## Co3AgCu3(11-20) slab (space group R3m), 3.8 Å thick layer
DFT-PBEsol results
calculated E_gap: 0.00 eV

## MgPb2SSe2(010) slab (space group Imm2), 11.8 Å thick layer
DFT (LDA) results
EA: 3.66 eV

## YCu2Ga2 (space group P4/nmm), neutral Ga vacancy (5-fold site), 30-atom cell
hybrid DFT (HSE06) results
electronic density of states near the Fermi level (within about 0.4 eV): 0.418 states/eV per atom

## Ti2TaNbSe8 (space group Cm)
r²SCAN-L results
remark: doubtful: it includes the strain energy of another functional's geometry
heat of formation: -0.82 eV atom⁻¹